Simulation summary

Formula & Symmetry & Case & experiment & Functional & Remark & Result \\
\hline
D019 MgCd3 & P63/mmc & (0001) facet, 7.5-Å-thick slab & - & PBEsol & - & ⟨dNN⟩ 3.061 Å; distance between the top and bottom atomic planes of the slab 5.277 Å; minimum distance between any two atoms 3.054 Å \\
Cu2In2HfSnO8 & Imm2 & - & - & LDA & - & atomic volume 12.4 A^3/atom \\
rocksalt GaN & Fm-3m & neutral N vacancy (V(N)), cell size N_atoms = 32 & - & WC & - & calculated highest occupied to lowest unoccupied eigenvalue gap 0.000 eV \\
InGa3As3Sb & Cm & (010) facet, 4.2-Å-thick slab & - & PBEsol & - & surface energy 0.46 J/m² \\
ZnCdO2 & P-4m2 & - & - & r2SCAN & - & G_VRH 25.18 GPa; E_VRH 70.84 GPa; ΔE_mix vs. F-43m ZnO and F-43m CdO 22.76 meV/atom; Poisson's ratio (Voigt–Reuss–Hill average) 0.407; vL (polycrystal) 5.052 km s⁻¹; transverse acoustic velocity vT in polycrystalline form 2.002 km s⁻¹ \\
TiVO4 & Cmmm & - & - & PW91 & - & near-Fermi-level density of states (DOS, window half-width ≈ 0.2 eV) 0.494 states/eV per atom; spin polarization ratio near the Fermi energy 99.98 %; highest spin moment of any atom 0.958 μ_B \\
Mo2S3Se & P-6m2 & Sb substituting for Se, 1 in 6 & - & rev-vdW-DF2 & - & lattice constant a 3.193 Å; unit cell dimension c 25.31 Å; average distance from the impurity site to the 3 nearest atoms 2.802 Å; change in average atomic volume 0.845 % \\
D022-TiGa3 & I4/mmm & - & - & r2SCAN & - & near-Fermi-level density of states (DOS, window half-width ≈ 0.2 eV) 0.334 states/eV per atom; mean magnitude of the group velocity on the Fermi surface 5.980 10⁵ m/s \\
InGaAlP3 & P3m1 & - & - & PBEsol & - & harmonic average of the effective mass of holes over crystal directions 0.220 m0 \\
FeNiB2 & Pmn21 & (100) facet, 7.7-Å-thick slab & - & r2SCAN & doubtful & E_vac − EF 5.13 eV \\
RuNiSi2 & P21 & neutral Ru vacancy (V(Ru)), 32-atom host supercell, chemical potentials taken from the elemental phases & - & r2SCAN & - & E_f 2.24 eV \\
orthorhombic FeTe2 & - & (001) facet, 9.7-Å-thick slab & - & r2SCAN & doubtful & surface energy 1.03 J/m² \\
zincblende GaP & - & - & a = 5.449 Å (300 K), density 4.13 g/cm³ (theoretical density) & PBE & - & lattice constant a 5.508 Å; mass per unit volume 4.003 g/cm^3; ⟨dNN⟩ 2.385 Å; average distance d_avg from P to the 4 nearest atoms 2.385 Å \\
TaSe2 & - & sheet & - & LDA & doubtful & near-Fermi-level density of states (DOS, window half-width ≈ 0.4 eV) 0.647 states/eV per atom \\
As2Se3 & - & I at the Se position (I(Se)) (site 1 of 3) in a sheet, with 16.7% iodine & - & PBE & doubtful & E_vac − EF 4.36 eV \\
Li3Cl2Br & P3m1 & S at the Br position (S(Br)) (site 2 of 2), 1/8 substitution & - & LDA & - & net magnetic moment of the simulation cell (spin only) 1 μ_B; highest spin moment of any atom 0.449 μ_B \\